Computed values

tetragonal GaLiP2Sr (I-4m2), +2% uniaxial strain along [110] by SevenNet-l3i5 (machine-learned potential) → strain energy 1.338 meV/atom, uniaxial stress (tension positive) 1.048 GPa